Computed values

harmonic transition-state theory on RPBE//rev-vdW-DF2 gives the conversion of adsorbed Ir(CH2CHCH2)2 and adsorbed hydrogen into adsorbed Ir(CH2CHCH2) and adsorbed CH3CHCH2 on Ir(211) a log10 of the forward rate coefficient in s⁻¹ per surface site at 200 °C, for unit coverages of the reactants of -0.1, a log10 of the forward rate coefficient in s⁻¹ per surface site at 300 °C, for unit coverages of the reactants of 2.2, a log10 of the forward rate coefficient in s⁻¹ per surface site at 400 °C, for unit coverages of the reactants of 3.8 and a log10 of the reverse rate coefficient in s⁻¹ per surface site at 300 °C, for unit coverages of the reacting species of 0.4.
harmonic transition-state theory on r2SCAN+rVV10//rev-vdW-DF2 predicts that dissociation of adsorbed Al(C2H5)F into Al(C2H5)* and F* on Al-terminated Al3Ta(110) (remark: the same calculation in rev-vdW-DF2 missed its lab check on barriers) has a log10(k_f/s⁻¹) at 200 °C of 5.5, a log10(k_f/s⁻¹) at 300 °C of 7.0 and a log10(k_f/s⁻¹) at 400 °C of 8.1.
harmonic transition-state theory on rev-vdW-DF2 gives the reaction Rh(acac)* → Rh* + acac* on Rh(111) (acac: acetylacetonate) (remark: this method missed its lab check on barriers; the saddle has no imaginary mode on a rigid slab) a log10(k_f/s⁻¹) at 200 °C of 6.4, a log10(k_f/s⁻¹) at 300 °C of 7.4, a log10(k_f/s⁻¹) at 400 °C of 8.1 and a log10 of the reverse rate coefficient in s⁻¹ per surface site at 300 °C, for unit coverages of the reacting species of 9.7.
harmonic transition-state theory on r2SCAN+rVV10//rev-vdW-DF2 gives the reaction Ru(tmm)(CO)* → Ru(tmm)* + CO* on Ru(10-11) (tmm: trimethylenemethane) (remark: the same calculation in rev-vdW-DF2 missed its lab check on barriers) a log10(k_f/s⁻¹) at 200 °C of 10.5, a log10(k_f/s⁻¹) at 300 °C of 10.9, a log10(k_f/s⁻¹) at 400 °C of 11.2 and a log10 of the reverse rate coefficient in s⁻¹ per surface site at 300 °C, for unit coverages of the reacting species of 9.5.
harmonic transition-state theory on r2SCAN+rVV10//rev-vdW-DF2 predicts that the conversion of adsorbed CH3C(N)NC(CH2)CH2O and adsorbed oxygen into adsorbed CH3C(N)NC(CH2)CHO and adsorbed OH on Cu(111) (remark: the same calculation in rev-vdW-DF2 missed its lab check on barriers) has a log10 of the forward rate coefficient in s⁻¹ per surface site at 200 °C, for unit coverages of the reactants of 1.0, a log10 of the forward rate coefficient in s⁻¹ per surface site at 300 °C, for unit coverages of the reactants of 3.1, a log10 of the forward rate coefficient in s⁻¹ per surface site at 400 °C, for unit coverages of the reactants of 4.6 and a log10 of the reverse rate coefficient in s⁻¹ per surface site at 300 °C, for unit coverages of the reacting species of 0.6.
harmonic transition-state theory on RPBE//rev-vdW-DF2 predicts that CH2NH2* dissociation to CH2NH* + H* on the HfN(100) surface exposing both Hf and N (remark: the program warned about an electronic state; the barrier may be too low, as DFT didn't follow the whole path) has a log10(k_f/s⁻¹) at 200 °C of 0.8, a log10(k_f/s⁻¹) at 300 °C of 2.9, a log10(k_f/s⁻¹) at 400 °C of 4.3 and a log10 of the reverse rate coefficient in s⁻¹ per surface site at 300 °C, for unit coverages of the reacting species of -1.2.
harmonic transition-state theory on RPBE//rev-vdW-DF2 gives the reaction HCO* → CO* + H* on Al-terminated RuAl(100) a log10(k_f/s⁻¹) at 200 °C of 11.1, a log10(k_f/s⁻¹) at 300 °C of 11.7, a log10(k_f/s⁻¹) at 400 °C of 12.1 and a log10 of the reverse rate coefficient in s⁻¹ per surface site at 300 °C, for unit coverages of the reacting species of 10.3.
harmonic transition-state theory on RPBE//rev-vdW-DF2 predicts that the reaction SiF3* → SiF2* + F* on Si-terminated TaSi2(10-12) has a log10(k_f/s⁻¹) at 200 °C of 9.3, a log10(k_f/s⁻¹) at 300 °C of 10.1 and a log10(k_f/s⁻¹) at 400 °C of 10.6.
harmonic transition-state theory on rev-vdW-DF2 gives the reaction BH3* → BH2* + H* on Mo(110) (remark: this method missed its lab check on barriers) a log10(k_f/s⁻¹) at 200 °C of 10.1, a log10(k_f/s⁻¹) at 300 °C of 10.7, a log10(k_f/s⁻¹) at 400 °C of 11.2, a log10 of the reverse rate coefficient in s⁻¹ per surface site at 300 °C, for unit coverages of the reacting species of 7.9 and a log10 of the reaction probability per incident gas molecule at 300 °C of 0.0.
harmonic transition-state theory on optB88-vdW//rev-vdW-DF2 predicts that the reaction SiHOCH(CH2N(CH3)2)(CH3)* → dmap* + SiH* on Si-terminated NiSi2(111) (dmap: 1-dimethylamino-2-propoxide) (remark: the same calculation in rev-vdW-DF2 missed its lab check on barriers) has a log10(k_f/s⁻¹) at 200 °C of 10.9, a log10(k_f/s⁻¹) at 300 °C of 11.2, a log10(k_f/s⁻¹) at 400 °C of 11.4 and a log10 of the reverse rate coefficient in s⁻¹ per surface site at 300 °C, for unit coverages of the reacting species of 7.0.
harmonic transition-state theory on RPBE//rev-vdW-DF2 predicts that the reaction cyclo[C(CHCH)CHCHCHCH]* → cyclo[C(CHC)CHCHCHCH]* + H* on Ni(111) has a log10(k_f/s⁻¹) at 200 °C of 7.4, a log10(k_f/s⁻¹) at 300 °C of 8.4, a log10(k_f/s⁻¹) at 400 °C of 9.2 and a log10 of the reverse rate coefficient in s⁻¹ per surface site at 300 °C, for unit coverages of the reacting species of 8.0.
harmonic transition-state theory on RPBE//rev-vdW-DF2 predicts that cyclo[CCHCHCHCH]* → cyclo[CCCHCHCH]* + H* on δ-Ni2Si(100) with Ni termination, lattice axes ordered b < a < c has a log10(k_f/s⁻¹) at 200 °C of 6.4, a log10(k_f/s⁻¹) at 300 °C of 7.7, a log10(k_f/s⁻¹) at 400 °C of 8.5 and a log10 of the reverse rate coefficient in s⁻¹ per surface site at 300 °C, for unit coverages of the reacting species of 9.0.
harmonic transition-state theory on rev-vdW-DF2 gives splitting of CH3OH* into CH3* + OH* on the mixed aluminum/rhodium-terminated RhAl(110) surface (remark: this method missed its lab check on barriers) a log10(k_f/s⁻¹) at 200 °C of -0.6, a log10(k_f/s⁻¹) at 300 °C of 1.9, a log10(k_f/s⁻¹) at 400 °C of 3.6, a log10 of the reverse rate coefficient in s⁻¹ per surface site at 300 °C, for unit coverages of the reacting species of -4.0 and a log10 of the reaction probability per incident gas molecule at 300 °C of -8.4.
harmonic transition-state theory on r2SCAN+rVV10//rev-vdW-DF2 gives CoF2* dissociation to CoF* + F* on the CoSi(100) surface exposing both Co and Si (remark: the same calculation in rev-vdW-DF2 missed its lab check on barriers; the energy of spin polarization is rev-vdW-DF2's; no saddle, as the path falls straight to the products; the slab's lower magnetic state isn't used) a log10(k_f/s⁻¹) at 200 °C of 11.4, a log10(k_f/s⁻¹) at 300 °C of 11.6, a log10(k_f/s⁻¹) at 400 °C of 11.8 and a log10 of the reverse rate coefficient in s⁻¹ per surface site at 300 °C, for unit coverages of the reacting species of 7.6.
harmonic transition-state theory on RPBE//rev-vdW-DF2 gives the reaction SiH4* → SiH3* + H* on Si-terminated CoSi2(111) precovered with 16.1 Si per nm² (1.12 nm² cell) (remark: the reactant is unbound in this method, so this means little) a log10(k_f/s⁻¹) at 200 °C of 4.1, a log10(k_f/s⁻¹) at 300 °C of 5.4 and a log10(k_f/s⁻¹) at 400 °C of 6.2.
harmonic transition-state theory on r2SCAN+rVV10//rev-vdW-DF2 predicts that dissociation of adsorbed Al(CH3)3F into Al(CH3)3* and F* on Al-terminated Al3Ti(110) (remark: the same calculation in rev-vdW-DF2 missed its lab check on barriers) has a log10(k_f/s⁻¹) at 200 °C of 3.6, a log10(k_f/s⁻¹) at 300 °C of 5.1, a log10(k_f/s⁻¹) at 400 °C of 6.2 and a log10 of the reverse rate coefficient in s⁻¹ per surface site at 300 °C, for unit coverages of the reacting species of 5.9.